Calculated properties

crystal & case & functional & d(As–H) of the new bond in the product [angstrom] \\
\hline
unpassivated GaAs(110) surface & etch step *AsH + HBr(g) → Br (on 1 Ga) + *AsH-H (HBr splitting its H-Br bond; once the site has reacted with 1 HBr), cell area 1.35 nm² & r2SCAN+rVV10 & 1.52 \\